{"compound": "ZnTe grown at 920 °C (anion share 0.38) with As at a doping level of 10^17.5 cm⁻³", "method": "HSE (33% exact exchange) defect energies in mass action", "log10 of the holes per cm³": 17.42, "log10 of the compensating charge per cm³": 12.78, "supersaturation [eV]": -0.914}
{"compound": "Pd3Sn overlayer on Ir(111) (+1.5% strain, 110 °C)", "method": "PBE", "lowest exchange energy with the second layer [eV]": 0.94, "M-CO stretch of atop CO [cm⁻¹]": 420, "C-O stretch of atop CO [cm⁻¹]": 2054}
{"compound": "orthorhombic SrLiBr2Cl", "space_group": "Pnma", "method": "DD-r2SCANH with spin-orbit coupling", "theoretical band gap [eV]": 7.67}
{"compound": "orthorhombic ZnBa2Sb2", "space_group": "Ibam", "method": "r2SCAN meta-GGA", "energy of formation [eV/atom]": -1.08}